First-principles data

## SrB₂O₄ (strontium metaborate) (space group #60)
the RPA on formation and cohesion (on PBEsol's orbitals) results
RPA cohesive energy: 6.06 eV per atom
ΔE_f^RPA: -2.91 eV per atom

## Bi₂MnO₆ (space group #162)
r2SCAN+rVV10 results
volume per atom: 12 Å3/atom

## NaCuTiSe₃ (space group #63)
HSE06 results
total magnetic moment per atom: 0.0 μ_B/atom

## hydrogen bromide phase III (space group #36)
derived from diffusion Monte Carlo on cohesion (with LDA's fixed nodes, against r2SCAN+rVV10) results
DMC lowering of the cohesive energy: 0.01 eV per atom

## MgIrGa₂ (space group #136)
PBE results
volume per atom: 19 Å3/atom

## CaLa₂ZrO₆ (space group #146), temperature: 300
Boltzmann equation in PET-MAD, on a structure that the potential relaxed and DFT didn't results
relative weight of the Wigner coherence term in κ_lat at room temperature (BTE with an ML interatomic potential): 8 %
proportion of heat-carrying phonon scattering due to 4-phonon interactions at room temperature (Peierls-Boltzmann equation, machine-learning force field): 4 %
phonon mean free path at which the normalized cumulative κ_L reaches 0.5 (BTE with an MLFF, T = 300 K): 65.2 nm

## LiCrC (space group F-43m)
PBE results
total magnetic moment per atom: 0.6 μ_B/atom

## Mg₂Cd₃S₅ (space group #156)
r2SCAN+rVV10 results
crystal density: 3.78 g/cm^3
cohesive energy (E_coh): 3.42 eV per atom

## KNaMn₂O₄ (space group #11)
r2SCAN+U+rVV10 results
calculated band gap: 2.0 eV

## TaV₄N₅ (space group #187)
r2SCAN results
total magnetic moment per atom: 0.0 μ_B/atom

## palmierite-type barium phosphate
r2SCAN results
formation energy from the elements: -3.2 eV per atom
lab value: formation enthalpy = -998 kcal/mol (298 K)

## TlInO2 (space group R-3m)
r2SCAN results
total magnetic moment per atom: 0.0 μ_B/atom

## ScFe₂Si₂ (space group #57)
PBEsol results
maximum magnetic moment on an individual atom: 1.48 Bohr magnetons
saturation magnetic polarisation J_s: 0.00 T
energy advantage of parallel spin alignment over the best alternative arrangement: -34 meV per magnetic atom

## Mg₄VO₅ (space group #139)
r2SCAN results
total magnetic moment per atom: 0.0 μ_B/atom

## CaCr2O6 (space group C2/c)
r2SCAN+rVV10 results
crystal density: 4.00 g/cm^3
decomposition energy ΔE_d (compound minus competing phases): 189 meV atom⁻¹
cohesive energy (E_coh): 5.25 eV per atom

## TeBr₂ (tellurium dibromide) (space group #14)
r2SCAN+rVV10 results
formation energy from the elements: -0.2 eV per atom

## Cs3KAg4 (space group Pm-3m)
PBE results
crystal density: 3.30 g/cm^3
decomposition energy ΔE_d (compound minus competing phases): 127 meV atom⁻¹
cohesive energy (E_coh): 1.52 eV per atom

## In₂Te₃ (indium(III) telluride) (space group #9)
r2SCAN+rVV10 results
formation energy from the elements: -0.4 eV per atom
lab value: In2Te3 (F-43m): formation enthalpy = -45.8 kcal/mol (298 K)

## full-Heusler MgPd₂Sb
r2SCAN results
modulus of rigidity: 31 GPa
Young's modulus: 85 GPa

## Tm2PtZn3 (space group R-3m)
r2SCAN results
crystal density: 11.27 g/cm^3
decomposition energy ΔE_d (compound minus competing phases): 102 meV atom⁻¹
density of states at the Fermi level: 0.49 per eV per atom

## cubic perovskite rubidium magnesium fluoride (space group #221)
PBE results
total magnetic moment per atom: 0.0 μ_B/atom

## Li2CoSiO4 (space group I-42m), double counting: following, kelvin: 600
PBEsol+DMFT at 600 K, paramagnetic results
maximum persistent local magnetic moment along one axis in the paramagnetic state (DMFT): 2.9 Bohr magnetons
largest instantaneous local magnetic moment along one axis from DMFT: 2.89 Bohr magnetons

## ThMn₂Si₂ (space group #139)
r2SCAN results
maximum magnetic moment on an individual atom: 3.36 Bohr magnetons
saturation magnetic polarisation J_s: 0.00 T
magnitude of the spin polarisation of the Fermi-level density of states: 0.0 %
energy advantage of parallel spin alignment over the best alternative arrangement: -107 meV per magnetic atom
lab value: ordered moment = 1.75 μB (tetragonal, for Mn)

## RbNa(BF4)2 (space group R32)
HSE06 results
formation energy from the elements: -3.1 eV per atom